First-principles data

formula; symmetry; system; theory; result
BaHgBi; P63/mmc, no. 194; at 1 GPa; r²SCAN+rVV10; N(E) within ~0.2 eV of EF 0.462 states/eV per atom
hcp Mg; P63/mmc; -; vdW-DF-cx; N(E) within ~0.2 eV of EF 0.367 states/eV per atom
fluorite-type SnO2; -; -; PBE; "N(E) within ~0.2 eV of EF 0.015 states/eV per atom; structural energy difference relative to the P3221 form -74.86 meV per atom"
CuIn2Te4; I-4, no. 82; -1% biaxial strain in the (100) plane; PBE; N(E) within ~0.2 eV of EF 0.521 states/eV per atom